* Ag(111) with an adatom, reaction Ag* + HI(g) + PMe3(g) → AgI(PMe3)(g) + 0.5 H2(g) at the added Ag atom (originally bonded to 3 Ag), 1.80 nm² cell: rev-vdW-DF2//r²SCAN+rVV10 (remark: not checked against measurements) overall reaction energy per removed atom -1.18 eV